Simulation summary

Within optB86b-vdW, the point defect H_i⁰ in trigonal KAgZrF6 (No. 149) (relative to the pure elements, supercell of 27 atoms) (remark: doubtful: it includes the strain energy of another functional's geometry) is found to have an E_f of 1.12 eV.
The point defect V_C⁰ (site 6 of 6) in monoclinic C6NH6Br3 (No. 11) (relative to the pure elements, supercell of 32 atoms) was studied in LDA (remark: doubtful: it includes the strain energy of another functional's geometry), where its E_f equals 4.08 eV.
The point defect La_i⁰ in hexagonal La3CrAlS7 (No. 173) (relative to the pure elements, supercell of 24 atoms) was studied in r²SCAN+rVV10 (remark: doubtful: the cells may differ in a second way, such as a distortion that only some of them made, so their differences needn't come from the stated change), where its E_f equals 1.76 eV.
Within vdW-DF-cx, the point defect V_Sc⁰ in tetragonal Sc2Cu2Bi (No. 127) (relative to the pure elements, supercell of 30 atoms) (remark: doubtful: it includes the strain energy of another functional's geometry) is found to have an E_f of 3.22 eV.
Within LDA, the point defect V_Sn⁰ (next to 2 Ge and 2 Si) in monoclinic Sn2Ge5Si (No. 6) (relative to the pure elements, supercell of 32 atoms) (remark: doubtful: it includes the strain energy of another functional's geometry) is found to have an E_f of 3.06 eV.
The point defect Cu_Pt⁰ in trigonal PtNiCuAl3 (No. 156) (relative to the pure elements, supercell of 36 atoms) was studied in PBEsol, where its E_f equals 1.71 eV.
Within r²SCAN+SOC, a neutral C interstitial in FeRh2S4 (I41/amd) (28-atom cell, from the pure elements) (remark: doubtful: it includes the strain energy of another functional's geometry) is found to have an E_f of 2.23 eV.
Within r²SCAN+SOC, the point defect Si_Pd⁰ (site 3 of 3) in monoclinic Pd3NiSi4 (No. 6) (relative to the pure elements, supercell of 32 atoms) (remark: doubtful: it includes the strain energy of another functional's geometry) is found to have an E_f of 2.68 eV.
The point defect Al_Pd⁰ (site 1 of 5) in tetragonal Sc3Pd12Al (No. 123) (relative to the pure elements, supercell of 32 atoms) was studied in r2SCAN, where its E_f equals -0.90 eV.
A neutral Ag vacancy in AuAgIn4 (P4/mmm) (24-atom cell, from the pure elements) was studied in PET-MAD-S 1.6 (machine-learned potential), where its E_f equals 0.42 eV.
The point defect N_i⁰ in rhombohedral W5Mo3 (No. 155) (supercell size: 32 atoms, chemical potential limit: W-rich) was studied in MACE-MPA-0 (machine-learned potential), where its E_f equals 0.14 eV.
Within PBEsol, the point defect Al_Ir⁰ in orthorhombic LaIr2Al3 (No. 63) (relative to the pure elements, supercell of 24 atoms) is found to have an E_f of 1.45 eV.
Within MACE-MPA-0 (machine-learned potential), the point defect Cu_Pd⁰ (13-fold site) in hexagonal Pd6Cu2Ge (No. 189) (relative to the pure elements, supercell of 27 atoms) is found to have an E_f of 0.13 eV.
A neutral Bi-on-Ag antisite in Ag4InBi (F-43m) (24-atom cell, from the pure elements) was studied in PBEsol, where its E_f equals 0.58 eV.
The point defect V_F⁰ (site 2 of 2) in orthorhombic RbPd2F5 (No. 74) (relative to the pure elements, supercell of 32 atoms) was studied in HSE06 (remark: doubtful: it includes the strain energy of another functional's geometry), where its E_f equals -0.29 eV.
Within PBEsol, a neutral Pt vacancy in Rh4PtGa5 (P4/mmm) (40-atom cell, from the pure elements) is found to have an E_f of 0.94 eV.
The point defect V_P⁰ (site 2 of 4) in orthorhombic InAl4P4As (No. 44) (relative to the pure elements, supercell of 30 atoms) was studied in TM (remark: doubtful: it includes the strain energy of another functional's geometry), where its E_f equals 4.31 eV.
Within r²SCAN-L, a neutral Mg interstitial in MgZr3 (Pmmn) (32-atom cell, Mg-rich) (remark: doubtful: it includes the strain energy of another functional's geometry) is found to have an E_f of 3.18 eV.
The point defect V_Sb⁰ (site 2 of 2) in tetragonal La5PSb4 (No. 139) (relative to the pure elements, supercell of 30 atoms) was studied in SevenNet-l3i5 (machine-learned potential), where its E_f equals 2.67 eV.
The point defect V_Pt⁰ (next to 1 S and 5 Te) in a sheet of Pt2STe3 (relative to the pure elements, supercell of 36 atoms) was studied in MACE-MPA-0 (machine-learned potential) (remark: doubtful: the cell, or its vacuum, may be too small for this result), where its E_f equals 2.51 eV.
The point defect V_Ti⁰ in tetragonal Zr5TiZn4 (No. 123) (relative to the pure elements, supercell of 40 atoms) was studied in PET-OMAD-S (machine-learned potential) (remark: doubtful: it relaxed to a cell whose proportions differ from the given one's by over 8%), where its E_f equals 2.01 eV.
Within GAM, a neutral As vacancy (next to 4 Ga and 2 In) in In4Ga3As2Sb5 (P1) (28-atom cell, from the pure elements) (remark: doubtful: it includes the strain energy of another functional's geometry) is found to have an E_f of -0.20 eV.
Within PET-MAD-S 1.6 (machine-learned potential), the point defect V_W⁰ in D019 WIr3 (supercell size: 24 atoms, chemical potential limit: Ir-rich) is found to have an E_f of 1.67 eV.
Within SevenNet-l3i5 (machine-learned potential), the point defect B_i⁰ in trigonal Ba3Sr3AgZn2 (No. 157) (relative to the pure elements, supercell of 27 atoms) (remark: doubtful: it relaxed to a cell whose proportions differ from the given one's by over 8%) is found to have an E_f of 1.70 eV.
Within r2SCAN, a neutral Cu-on-S antisite in CuS2 (Pa-3) (24-atom cell, S-rich) is found to have an E_f of 1.83 eV.
Within r2SCAN, the point defect Sn_Ge⁰ (site 1 of 12) in rhombohedral SnGe12Si (No. 160) (relative to the pure elements, supercell of 42 atoms) is found to have an E_f of 0.58 eV.
The point defect V_Rh⁰ in triclinic CrRh2Se4 (No. 2) (relative to the pure elements, supercell of 28 atoms) was studied in vdW-DF-C09 (remark: doubtful: it includes the strain energy of another functional's geometry), where its E_f equals 0.23 eV.
The point defect V_Se⁰ in tetragonal Hf5Se4 (No. 87) (supercell size: 27 atoms, chemical potential limit: Hf-rich) was studied in PBEsol, where its E_f equals 1.81 eV.
Within PBEsol, the point defect Rh_P⁰ (site 2 of 2) in triclinic RhAsP (No. 1) (relative to the pure elements, supercell of 36 atoms) is found to have an E_f of 2.69 eV.
A neutral Ni-on-Cu antisite in Ni3CuAl2 (P4/mmm) (24-atom cell, from the pure elements) was studied in HSE06 (remark: doubtful: it includes the strain energy of another functional's geometry), where its E_f equals 0.33 eV.
Within r2SCAN, the point defect V_Rh⁰ in cubic Nb6MnRh (No. 200) (relative to the pure elements, supercell of 32 atoms) is found to have an E_f of 4.90 eV.
The point defect V_Ba⁰ in orthorhombic BaSeS (No. 63) (relative to the pure elements, supercell of 30 atoms) was studied in rVV10, where its E_f equals 5.35 eV.